[DD-r2SCAN] m-HfO₂, interstitial Ru (Ruᵢ), in its lowest form at each charge (remark: not checked against measurements): minimum principal component of the elastic dipole tensor for q = 0 (positive = expansive) = 5.4 eV, P2 (q = 0), elastic dipole tensor eigenvalue with P1 ≤ P2 ≤ P3 (positive for expansion) = 9.7 eV, elastic dipole tensor, max. principal value (q = 0, > 0 for expansion) = 23.0 eV
[RPBE] B20 CoSi (P213), Al on Si's site (remark: not checked against measurements): lowest eigenvalue of the elastic dipole tensor (positive for lattice expansion) = 2.4 eV, intermediate principal elastic dipole component (sign convention: positive = expansive) = 2.4 eV, maximum eigenvalue of the elastic dipole tensor Pij (positive = expansive) = 5.1 eV
[DD-r2SCAN] 3C-SiC, interstitial C (Cᵢ), in its lowest form at each charge (remark: the spin is unsure; not checked against measurements): minimum principal component of the elastic dipole tensor for q = 0 (positive = expansive) = 14.5 eV, P2 (q = 0), elastic dipole tensor eigenvalue with P1 ≤ P2 ≤ P3 (positive for expansion) = 14.5 eV, elastic dipole tensor, max. principal value (q = 0, > 0 for expansion) = 28.9 eV
[r2SCAN meta-GGA] monoclinic Ga₂O₃, F atom occupying an O lattice site neighboring a C atom occupying an O lattice site (F_O–C_O), in its lowest form at each charge (remark: not checked against measurements): lowest principal value of the force dipole tensor at defect charge q = -1, Fermi level at the top of the valence band (positive when it dilates the crystal) = 11.0 eV, median eigenvalue of Pij for q = -1 and EF = Ev (positive = lattice expansion) = 14.4 eV, largest principal value of the elastic dipole tensor in charge state -1 with the Fermi level at the VBM (positive for lattice expansion) = 14.7 eV
[r2SCAN meta-GGA] alpha-Al₂O₃ (R3̄c, No. 167), N atom occupying an O lattice site (N_O), in its lowest form at each charge (remark: the spin is unsure; not checked against measurements): lowest principal value of the force dipole tensor at defect charge q = +1, Fermi level at the top of the valence band (positive when it dilates the crystal) = -0.3 eV, median eigenvalue of Pij for q = +1 and EF = Ev (positive = lattice expansion) = 6.6 eV, largest principal value of the elastic dipole tensor in charge state +1 with the Fermi level at the VBM (positive for lattice expansion) = 12.0 eV
[DD-r2SCAN] wurtzite ZnO (P63mc), Li on Zn's site next to a vacancy of Zn, in its lowest form at each charge (remark: not checked against measurements): lowest principal value of the force dipole tensor at defect charge q = -1, Fermi level at the top of the valence band (positive when it dilates the crystal) = 0.3 eV, median eigenvalue of Pij for q = -1 and EF = Ev (positive = lattice expansion) = 0.6 eV, largest principal value of the elastic dipole tensor in charge state -1 with the Fermi level at the VBM (positive for lattice expansion) = 1.2 eV
[DD-r2SCAN] α-quartz SiO₂, O monovacancy neighboring an As atom occupying a Si lattice site (V_O–As_Si), in its lowest form at each charge (remark: the supercell may bias an open shell's anisotropy; not checked against measurements): minimum principal component of the elastic dipole tensor for q = 0 (positive = expansive) = -2.5 eV, P2 (q = 0), elastic dipole tensor eigenvalue with P1 ≤ P2 ≤ P3 (positive for expansion) = -1.4 eV, elastic dipole tensor, max. principal value (q = 0, > 0 for expansion) = 3.0 eV
[DFT (PBEsol)] CaF₂ (Fm3̄m, No. 225), F monovacancy neighboring a Cl atom occupying a F lattice site (V_F–Cl_F), in the lowest form on its migration path (remark: not checked against measurements): lowest principal value of the force dipole tensor at defect charge q = +1, Fermi level at the top of the valence band (positive when it dilates the crystal) = 5.8 eV, median eigenvalue of Pij for q = +1 and EF = Ev (positive = lattice expansion) = 6.1 eV, largest principal value of the elastic dipole tensor in charge state +1 with the Fermi level at the VBM (positive for lattice expansion) = 12.9 eV
[r2SCAN meta-GGA] InGaZnO4 (P2/m), vacancy of In next to a vacancy of O, with its cations ordered, in its lowest form at each charge (remark: not checked against measurements): lowest principal value of the force dipole tensor at defect charge q = -1, Fermi level at the top of the valence band (positive when it dilates the crystal) = -3.5 eV, median eigenvalue of Pij for q = -1 and EF = Ev (positive = lattice expansion) = 2.4 eV, largest principal value of the elastic dipole tensor in charge state -1 with the Fermi level at the VBM (positive for lattice expansion) = 4.1 eV
[r2SCAN meta-GGA] diamond cubic Si (Fd3̄m, No. 227), interstitial B (Bᵢ), in the lowest form on its migration path (remark: a rival form or path lies close; this method missed its lab check): lowest principal value of the force dipole tensor at defect charge q = +1, Fermi level at the top of the valence band (positive when it dilates the crystal) = -3.8 eV, median eigenvalue of Pij for q = +1 and EF = Ev (positive = lattice expansion) = -1.4 eV, largest principal value of the elastic dipole tensor in charge state +1 with the Fermi level at the VBM (positive for lattice expansion) = -1.4 eV
[DD-r2SCAN] 2H-AlN, interstitial N neighboring a B atom occupying an Al lattice site (Nᵢ–B_Al), in its lowest form at each charge (remark: the spin is unsure; not checked against measurements): lowest principal value of the force dipole tensor at defect charge q = +1, Fermi level at the top of the valence band (positive when it dilates the crystal) = -6.7 eV, median eigenvalue of Pij for q = +1 and EF = Ev (positive = lattice expansion) = 2.5 eV, largest principal value of the elastic dipole tensor in charge state +1 with the Fermi level at the VBM (positive for lattice expansion) = 9.0 eV
[DFT (PBEsol)] C54 TiSi2 (Fddd), Cr on Ti's site (remark: not checked against measurements): lowest eigenvalue of the elastic dipole tensor (positive for lattice expansion) = -7.5 eV, intermediate principal elastic dipole component (sign convention: positive = expansive) = -6.9 eV, maximum eigenvalue of the elastic dipole tensor Pij (positive = expansive) = -6.2 eV
[HSE06 hybrid DFT] CuAu-I ordered InGaAs2 (P-4m2), P on As's site next to a vacancy of As, an ordered alloy, in the lowest form on its migration path (remark: a rival form or path lies close; not checked against measurements): lowest principal value of the force dipole tensor at defect charge q = +1, Fermi level at the top of the valence band (positive when it dilates the crystal) = -12.4 eV, median eigenvalue of Pij for q = +1 and EF = Ev (positive = lattice expansion) = -6.0 eV, largest principal value of the elastic dipole tensor in charge state +1 with the Fermi level at the VBM (positive for lattice expansion) = 2.2 eV
[r2SCAN meta-GGA] β-Si₃N₄ (P6₃/m, No. 176), Ir atom occupying a Si lattice site (Ir_Si), in its lowest form at each charge (remark: the spin is unsure; the supercell may bias an open shell's anisotropy; not checked against measurements): lowest principal value of the force dipole tensor at defect charge q = -1, Fermi level at the top of the valence band (positive when it dilates the crystal) = 2.6 eV, median eigenvalue of Pij for q = -1 and EF = Ev (positive = lattice expansion) = 18.3 eV, largest principal value of the elastic dipole tensor in charge state -1 with the Fermi level at the VBM (positive for lattice expansion) = 22.7 eV
[DD-r2SCAN] hexagonal GaN, Mg atom occupying a Ga lattice site (Mg_Ga), in its lowest form at each charge (remark: unreliable, as a carrier is only weakly bound; not checked against measurements): minimum principal component of the elastic dipole tensor for q = 0 (positive = expansive) = 0.5 eV, P2 (q = 0), elastic dipole tensor eigenvalue with P1 ≤ P2 ≤ P3 (positive for expansion) = 4.9 eV, elastic dipole tensor, max. principal value (q = 0, > 0 for expansion) = 5.8 eV
[DD-r2SCAN] zinc-blende Si₀.₅Ge₀.₅ (F4̄3m, No. 216), interstitial O neighboring interstitial F (Oᵢ–Fᵢ), an ordered alloy, in its lowest form at each charge (remark: not checked against measurements): lowest principal value of the force dipole tensor at defect charge q = +1, Fermi level at the top of the valence band (positive when it dilates the crystal) = 7.2 eV, median eigenvalue of Pij for q = +1 and EF = Ev (positive = lattice expansion) = 13.2 eV, largest principal value of the elastic dipole tensor in charge state +1 with the Fermi level at the VBM (positive for lattice expansion) = 17.0 eV
[r2SCAN meta-GGA] C (Fd-3m), O on C's site, in its lowest form at each charge: lowest principal value of the force dipole tensor at defect charge q = +1, Fermi level at the top of the valence band (positive when it dilates the crystal) = 0.8 eV, median eigenvalue of Pij for q = +1 and EF = Ev (positive = lattice expansion) = 0.8 eV, largest principal value of the elastic dipole tensor in charge state +1 with the Fermi level at the VBM (positive for lattice expansion) = 22.4 eV
[DD-r2SCAN] zircon-type HfSiO₄, Ti atom occupying a Hf lattice site (Ti_Hf), in its lowest form at each charge (remark: the supercell may bias an open shell's anisotropy; not checked against measurements): lowest principal value of the force dipole tensor at defect charge q = -2, Fermi level at the top of the valence band (positive when it dilates the crystal) = 7.7 eV, median eigenvalue of Pij for q = -2 and EF = Ev (positive = lattice expansion) = 10.0 eV, largest principal value of the elastic dipole tensor in charge state -2 with the Fermi level at the VBM (positive for lattice expansion) = 14.5 eV
[HSE06 hybrid DFT] anatase TiO₂, O monovacancy neighboring an Al atom occupying a Ti lattice site (V_O–Al_Ti), in its lowest form at each charge (remark: the supercell may bias an open shell's anisotropy; not checked against measurements): lowest principal value of the force dipole tensor at defect charge q = +2, Fermi level at the top of the valence band (positive when it dilates the crystal) = 1.9 eV, median eigenvalue of Pij for q = +2 and EF = Ev (positive = lattice expansion) = 9.5 eV, largest principal value of the elastic dipole tensor in charge state +2 with the Fermi level at the VBM (positive for lattice expansion) = 14.5 eV
[r2SCAN meta-GGA] alpha-MoSi₂ (I4/mmm, No. 139), Si-on-Mo antisite (Si_Mo) (remark: not checked against measurements): lowest eigenvalue of the elastic dipole tensor (positive for lattice expansion) = -5.7 eV, intermediate principal elastic dipole component (sign convention: positive = expansive) = 5.3 eV, maximum eigenvalue of the elastic dipole tensor Pij (positive = expansive) = 12.9 eV
[r2SCAN meta-GGA] bixbyite In₂O₃ (Ia3̄, No. 206), Fe atom occupying an In lattice site (Fe_In), in its lowest form at each charge (remark: the supercell may bias an open shell's anisotropy; not checked against measurements): minimum principal component of the elastic dipole tensor for q = 0 (positive = expansive) = -7.6 eV, P2 (q = 0), elastic dipole tensor eigenvalue with P1 ≤ P2 ≤ P3 (positive for expansion) = -7.4 eV, elastic dipole tensor, max. principal value (q = 0, > 0 for expansion) = -6.8 eV
[HSE06 hybrid DFT] monoclinic ZrO₂ (P2₁/c, No. 14), interstitial H neighboring a C atom occupying an O lattice site (Hᵢ–C_O), in its lowest form at each charge (remark: not checked against measurements): lowest principal value of the force dipole tensor at defect charge q = +3, Fermi level at the top of the valence band (positive when it dilates the crystal) = 1.9 eV, median eigenvalue of Pij for q = +3 and EF = Ev (positive = lattice expansion) = 10.9 eV, largest principal value of the elastic dipole tensor in charge state +3 with the Fermi level at the VBM (positive for lattice expansion) = 17.5 eV
[HSE06 hybrid DFT] zinc-blende GaP (F-43m), interstitial P, in its lowest form at each charge (remark: not checked against measurements): lowest principal value of the force dipole tensor at defect charge q = +1, Fermi level at the top of the valence band (positive when it dilates the crystal) = 6.7 eV, median eigenvalue of Pij for q = +1 and EF = Ev (positive = lattice expansion) = 10.2 eV, largest principal value of the elastic dipole tensor in charge state +1 with the Fermi level at the VBM (positive for lattice expansion) = 21.3 eV
[DD-r2SCAN] rock-salt MgO, B atom occupying a Mg lattice site neighboring a B atom occupying a Mg lattice site (B_Mg–B_Mg), in its lowest form at each charge (remark: the supercell may bias an open shell's anisotropy; not checked against measurements): lowest principal value of the force dipole tensor at defect charge q = -1, Fermi level at the top of the valence band (positive when it dilates the crystal) = -4.0 eV, median eigenvalue of Pij for q = -1 and EF = Ev (positive = lattice expansion) = 14.2 eV, largest principal value of the elastic dipole tensor in charge state -1 with the Fermi level at the VBM (positive for lattice expansion) = 25.8 eV